Simulation summary

1. hydrogenated a-SiCN containing 39 atom % H (Si36N22C28H54 supercell), reaction Si-CH3 + HBr → Si-Br + CH4 of one molecule with one Si-CH3 bond, at one 1.87 Å bond picked as typical, with the attacked Si bonded to 1 H and 3 C, and the leaving C to 3 H and 1 Si at angles of 105°, 113° and 114° to the bond, at the transition state: r2SCAN+rVV10 (remark: the glass is a bond-switching model; a higher saddle may lie on the way) atoms-in-molecules (AIM) charge on the Si undergoing attack 2.68 e, Bader effective charge of the departing C atom -0.60 e, QTAIM charge of the molecule's Br atom -0.65 e, net Bader charge on the transferring H 0.26 e
2. SiOₓ glass (x = 1.75, simulated as Si40O70), reaction Si-O + NH3 → Si-NH2 + H-O of one molecule with one Si-O bond, reaction product at one 1.63 Å bond chosen for a low-energy saddle point, where the attacked Si had 4 O neighbours and the leaving O had 2 Si, its other bond lying at 137° to this one: r2SCAN+rVV10 (remark: the glass is a bond-switching model) atoms-in-molecules (AIM) charge on the Si undergoing attack 3.23 e, Bader effective charge of the departing O atom -1.50 e, QTAIM charge of the molecule's N atom -1.62 e, net Bader charge on the transferring H 0.66 e
3. borophosphosilicate glass with three B and two P to 14 Si (modelled as Si28B6P4O75), reaction Si-O + NH3 → Si-NH2 + H-O of one molecule with one Si-O bond, at one 1.63 Å bond picked for a low transition state, with the attacked Si bonded to 4 O, and the leaving O to 1 P and 1 Si at an angle of 151° to the bond, with the molecule beside it, before it reacts: r2SCAN+rVV10 (remark: the glass is a bond-switching model) atoms-in-molecules (AIM) charge on the Si undergoing attack 3.26 e, Bader effective charge of the departing O atom -1.58 e, QTAIM charge of the molecule's N atom -1.40 e, net Bader charge on the transferring H 0.51 e
4. amorphous SiO2, reaction Si-O + H2S → Si-SH + H-O of one molecule with one Si-O bond, at one 1.64 Å bond picked for a low transition state, with the attacked Si bonded to 4 O, and the leaving O to 2 Si at an angle of 128° to the bond, in the product: r2SCAN+rVV10 (remark: a learned potential made the glass) atoms-in-molecules (AIM) charge on the Si undergoing attack 3.12 e, Bader effective charge of the departing O atom -1.44 e, QTAIM charge of the molecule's S atom -0.65 e, net Bader charge on the transferring H 0.65 e
5. hydrogenated amorphous silicon nitride (SiN:H) with 20% H (modelled as Si44N62H26), reaction Si-N + CH3OH → Si-OCH3 + H-N of one molecule with one Si-N bond, at one 1.79 Å bond picked for a low transition state, with the attacked Si bonded to 1 H and 3 N, and the leaving N to 1 H and 2 Si at angles of 119° and 126° to the bond, at the transition state: r2SCAN+rVV10 (remark: the glass is a bond-switching model) atoms-in-molecules (AIM) charge on the Si undergoing attack 3.02 e, Bader effective charge of the departing N atom -1.85 e, QTAIM charge of the molecule's O atom -1.32 e, net Bader charge on the transferring H 0.62 e
6. OSG network (SiCOH) of composition Si22C22O33H66 with as many CH3 groups as silicon atoms, reaction Si-O + HCl → Si-Cl + H-O of one molecule with one Si-O bond, at one 1.65 Å bond picked for a low product, with the attacked Si bonded to 3 O and 1 C, and the leaving O to 2 Si at an angle of 128° to the bond, at the transition state: r2SCAN+rVV10 (remark: the glass is a bond-switching model) atoms-in-molecules (AIM) charge on the Si undergoing attack 3.02 e, Bader effective charge of the departing O atom -1.50 e, QTAIM charge of the molecule's Cl atom -0.74 e, net Bader charge on the transferring H 0.65 e
7. amorphous SiO2 network averaging 1/6 OH group per Si atom (model stoichiometry Si36O75H6), reaction Si-OH + NH3 → Si-NH2 + H2O of one molecule with one Si-OH bond, at one 1.61 Å bond picked for a low transition state, with the attacked Si bonded to 4 O, and the leaving O to 1 H and 1 Si at an angle of 131° to the bond, at the transition state: r2SCAN+rVV10 (remark: the glass is a bond-switching model; other bonds change too; the highest of 2 saddles) atoms-in-molecules (AIM) charge on the Si undergoing attack 3.22 e, Bader effective charge of the departing O atom -1.36 e, QTAIM charge of the molecule's N atom -1.58 e, net Bader charge on the transferring H 0.59 e
8. amorphous hydrogenated silicon with 10 at.% hydrogen content (simulated as H12Si108), reaction Si-H + HF → Si-F + H2 of one molecule with one Si-H bond, at one 1.49 Å bond picked for a low transition state, with the attacked Si bonded to H at 1.49, H at 1.49, Si at 2.30 and Si at 2.30 Å, and the leaving H to Si at 1.49 Å, the 1st of 2 such, in the product: r2SCAN+rVV10 (remark: a learned potential made the glass) atoms-in-molecules (AIM) charge on the Si undergoing attack 1.31 e, QTAIM charge of the molecule's F atom -0.90 e
9. phosphosilicate glass with one P to eight Si (modelled as Si32P4O74), reaction Si-O + HF → Si-F + H-O of one molecule with one Si-O bond, at one 1.62 Å bond picked for a low transition state, with the attacked Si bonded to 4 O, and the leaving O to 2 Si at an angle of 132° to the bond, with the molecule beside it, before it reacts: r2SCAN+rVV10 (remark: the glass is a bond-switching model) atoms-in-molecules (AIM) charge on the Si undergoing attack 3.27 e, Bader effective charge of the departing O atom -1.62 e, QTAIM charge of the molecule's F atom -0.81 e, net Bader charge on the transferring H 0.76 e
10. hydrogenated amorphous silicon carbonitride (SiCN:H) with 21% H (modelled as Si46N32C26H28), reaction Si-C + NH3 → Si-NH2 + H-C of one molecule with one Si-C bond, at one 1.9 Å bond picked as typical, with the attacked Si bonded to 2 N and 2 C, and the leaving C to 2 H and 2 Si at angles of 107°, 110° and 112° to the bond, in the product: r2SCAN+rVV10 (remark: the glass is a bond-switching model) atoms-in-molecules (AIM) charge on the Si undergoing attack 3.04 e, Bader effective charge of the departing C atom -0.70 e, QTAIM charge of the molecule's N atom -1.68 e, net Bader charge on the transferring H 0.01 e
11. organosilica glass (SiCOH) with Si:CH3 = 3:2 (model composition Si27C18O45H54), reaction Si-CH3 + H2O → Si-OH + CH4 of one molecule with one Si-CH3 bond, molecule-free starting structure, one bond selected as typical: 1.84 Å long, 3 O and 1 C on the Si to be attacked, 3 H and 1 Si on the outgoing C, whose other bonds lie at 110°, 111° and 111° to it: r2SCAN+rVV10 (remark: the glass is a bond-switching model) atoms-in-molecules (AIM) charge on the Si undergoing attack 3.15 e, Bader effective charge of the departing C atom -0.79 e
12. amorphous organosilicate dielectric (SiCOH) averaging 0.33 methyl groups per silicon atom (simulated as Si30C10O55H30), reaction Si-O + HF → Si-F + H-O of one molecule with one Si-O bond, final state, one representative site with initial d(Si–O) = 1.61 Å and ∠Si–O–Si = 132°, attacked Si neighbors 4 O, leaving O neighbors 2 Si: r2SCAN+rVV10 (remark: the glass is a bond-switching model) atoms-in-molecules (AIM) charge on the Si undergoing attack 3.27 e, Bader effective charge of the departing O atom -1.48 e, QTAIM charge of the molecule's F atom -0.85 e, net Bader charge on the transferring H 0.67 e
13. HfSiO4 with an amorphous structure, reaction Si-O + H2O → Si-OH + H-O of one molecule with one Si-O bond, at one 1.68 Å bond picked for a low product, with the attacked Si bonded to 4 O, and the leaving O to 2 Si at an angle of 130° to the bond, before the molecule comes: r2SCAN+rVV10 (remark: a learned potential made the glass) atoms-in-molecules (AIM) charge on the Si undergoing attack 3.24 e, Bader effective charge of the departing O atom -1.63 e
14. bridged organosilica glass (SiCOH) with 25% CH2 and 75% O bridges (simulated as Si32C16O48H32), reaction Si-O + HBr → Si-Br + H-O of one molecule with one Si-O bond, single typical site, bond length 1.6 Å, target Si coordination: 4 O, leaving O coordination: 2 Si, bond angle at O: 158°, molecule alongside but not yet reacted: r2SCAN+rVV10 (remark: the glass is a bond-switching model) atoms-in-molecules (AIM) charge on the Si undergoing attack 3.27 e, Bader effective charge of the departing O atom -1.64 e, QTAIM charge of the molecule's Br atom -0.15 e, net Bader charge on the transferring H 0.17 e
15. fluorosilicate glass (SiOF) with 7 atomic percent fluorine (model composition Si36F8O68), reaction Si-O + HCl → Si-Cl + H-O of one molecule with one Si-O bond, at one 1.6 Å bond picked as typical, with the attacked Si bonded to 3 O and 1 F, and the leaving O to 2 Si at an angle of 136° to the bond, before the molecule comes: r2SCAN+rVV10 (remark: the glass is a bond-switching model) atoms-in-molecules (AIM) charge on the Si undergoing attack 3.27 e, Bader effective charge of the departing O atom -1.63 e
16. Si40O40N18C10H14 model of amorphous SiOCN with 11 at.% hydrogen, reaction Si-N + H2O → Si-OH + H-N of one molecule with one Si-N bond, at one 1.68 Å bond picked for a low transition state, with the attacked Si bonded to 3 O and 1 N, and the leaving N to 1 H and 2 Si at angles of 118° and 125° to the bond, with the molecule beside it, before it reacts: r2SCAN+rVV10 (remark: the glass is a bond-switching model) atoms-in-molecules (AIM) charge on the Si undergoing attack 3.22 e, Bader effective charge of the departing N atom -2.00 e, QTAIM charge of the molecule's O atom -1.29 e, net Bader charge on the transferring H 0.64 e
17. hydrogenated amorphous silicon carbide (SiC:H) with 42% H (modelled as Si40C44H60), reaction Si-C + NH3 → Si-NH2 + H-C of one molecule with one Si-C bond, at one 1.9 Å bond picked as typical, with the attacked Si bonded to 4 C, and the leaving C to 2 H and 2 Si at angles of 106°, 108° and 109° to the bond, before the molecule comes: r2SCAN+rVV10 (remark: the glass is a bond-switching model) atoms-in-molecules (AIM) charge on the Si undergoing attack 2.76 e, Bader effective charge of the departing C atom -1.39 e
18. hydrogen-free silicon oxycarbide glass with 9 atomic percent carbon (simulated as Si42C10O64), reaction Si-C + HF → Si-F + H-C of one molecule with one Si-C bond, at one 1.97 Å bond picked for a low transition state, with the attacked Si bonded to 2 O and 2 C, and the leaving C to 4 Si at angles of 84°, 104° and 129° to the bond, before the molecule comes: r2SCAN+rVV10 (remark: the glass is a bond-switching model) atoms-in-molecules (AIM) charge on the Si undergoing attack 3.02 e, Bader effective charge of the departing C atom -2.68 e
19. borosilicate glass (Si30B8O72 model, Si:B = 15:4), reaction Si-O + HF → Si-F + H-O of one molecule with one Si-O bond, at one typical 1.61 Å bond of the attacked SiO4 unit, leaving O shared by 2 Si with a bond angle of 148°, transition-state values: r2SCAN+rVV10 (remark: the glass is a bond-switching model) atoms-in-molecules (AIM) charge on the Si undergoing attack 3.28 e, Bader effective charge of the departing O atom -1.56 e, QTAIM charge of the molecule's F atom -0.81 e, net Bader charge on the transferring H 0.69 e
20. amorphous Si52N56H16 (a model of Si-rich SiN:H at 13 at.% H concentration), reaction Si-H + HF → Si-F + H2 of one molecule with one Si-H bond, at one 1.49 Å bond picked for a low product, with the attacked Si bonded to 1 H and 3 N, and the leaving H to 1 Si, with the molecule beside it, before it reacts: r2SCAN+rVV10 (remark: the glass is a bond-switching model) atoms-in-molecules (AIM) charge on the Si undergoing attack 2.99 e, Bader effective charge of the departing H atom -0.66 e, QTAIM charge of the molecule's F atom -0.80 e, net Bader charge on the transferring H 0.69 e
21. Si3N4 with an amorphous structure, reaction Si-N + HCl → Si-Cl + H-N of one molecule with one Si-N bond, for one 1.8 Å Si–N linkage taken as typical, its target Si having 4 bonds to N and its leaving N bridging 3 Si at 100° and 135° to the linkage, computed before adding the molecule: r2SCAN+rVV10 (remark: a learned potential made the glass) atoms-in-molecules (AIM) charge on the Si undergoing attack 3.03 e, Bader effective charge of the departing N atom -2.29 e
22. MgSiO3 with an amorphous structure, reaction Si-O + H2O → Si-OH + H-O of one molecule with one Si-O bond, at one 1.61 Å bond picked as typical, with the attacked Si bonded to 4 O, and the leaving O to 1 Si and 3 Mg at angles of 82°, 99° and 113° to the bond, with the molecule beside it, before it reacts: r2SCAN+rVV10 (remark: a learned potential made the glass; other bonds change too) atoms-in-molecules (AIM) charge on the Si undergoing attack 3.23 e, Bader effective charge of the departing O atom -1.63 e, QTAIM charge of the molecule's O atom -1.35 e, net Bader charge on the transferring H 0.61 e
23. Si28B24N54C8H10 model of amorphous SiBCN with 8 at.% hydrogen, reaction Si-C + H2 → Si-H + H-C of one molecule with one Si-C bond, product of attack on Si (linked to 3 N, 1 C) with C leaving (linked to 1 B, 3 Si, at 80°/108°/134° to the bond), for one representative linkage of 1.96 Å: r2SCAN+rVV10 (remark: the glass is a bond-switching model; other bonds change too) atoms-in-molecules (AIM) charge on the Si undergoing attack 3.00 e, Bader effective charge of the departing C atom -2.16 e, partial charge (Bader) on the attacking H of the molecule -0.70 e, net Bader charge on the transferring H 0.08 e